Simulation summary

La3Hf2O4N3 (Imm2)
functional: r2SCAN meta-GGA
mean Bader charge (La): 2.00 e
mean Bader charge (Hf): 2.50 e
mean Bader charge (O): -1.41 e
mean Bader charge (N): -1.80 e

GdGa$_2$ (P6/mmm)
functional: r2SCAN meta-GGA
reflectance (450 nm): 44 %
reflectance (550 nm): 42 %
reflectance (633 nm): 48 %
reflectance (650 nm): 51 %

C5H7N3O4 (P-1)
functional: r²SCAN+rVV10 shifted to the HSE06 gap
refractive index at long wavelengths: 1.69
electronic permittivity: 2.84
refractive index at 589 nm: 1.72
birefringence at long wavelengths: 0.374
birefringence at 589 nm: 0.409
Abbe number: 27

Ba$_3$Br$_5$Cl (C2/c)
functional: r²SCAN+rVV10
volume: 36.7 Å³ per atom

Hf3RhIrCuAl3 (P-6, hexagonal)
functional: r2SCAN meta-GGA
plasma frequency: 3.44 eV
rms Fermi velocity: 5.67 ×10⁵ m/s
resistivity times mean free path: 25.5 ×10⁻¹⁶ Ω m²
lowest plasma frequency: 1.38 eV
highest plasma frequency: 5.63 eV
resistivity times mean free path along best axis: 10.1 ×10⁻¹⁶ Ω m²

SbTeCl (P63mc)
functional: r²SCAN+rVV10
electron density of states mass: 0.24 m_e
effective density of conduction states at 300 K: 2.9e+18 per cm³
distance to the next conduction band: 0.26 eV
hole mass: 0.70 m_e
hole density of states mass: 0.96 m_e
effective density of valence states at 300 K: 2.3e+19 per cm³

BiIn$_3$S$_4$ (Cc)
functional: HSE06 hybrid DFT
calculated least direct gap: 1.20 eV
calculated band gap with spin-orbit coupling: 1.05 eV
calculated least direct gap with spin-orbit coupling: 1.07 eV

PdAgAu (C2)
functional: HSE06 hybrid DFT
calculated band gap: 0.00 eV

YScZn$_4$ (F-43m)
functional: r2SCAN meta-GGA
permittivity at 633 nm (ε1): -9.2
permittivity at 633 nm (ε2): 13

Y$_4$Bi$_3$ (I-43d)
functional: r²SCAN+rVV10
states at the Fermi level: 0.30 per eV per atom

Fe3OF7 (Cc)
functional: r²SCAN+U shifted to the HSE06 gap
onset of direct absorption at 1 per μm: 4.02 eV
calculated onset above band gap: 0.01 eV
onset of direct absorption at 10 per μm: 4.32 eV
direct absorption at 589 nm: 0.00 per μm
efficiency of an ideal solar cell 0.5 μm thick by direct absorption: 0.0 %

Mg8ZnAl2 (Immm)
functional: r2SCAN meta-GGA
plasma frequency: 5.70 eV
rms Fermi velocity: 8.61 ×10⁵ m/s
resistivity times mean free path: 13.8 ×10⁻¹⁶ Ω m²
lowest plasma frequency: 5.50 eV
highest plasma frequency: 5.93 eV
resistivity times mean free path along best axis: 13.4 ×10⁻¹⁶ Ω m²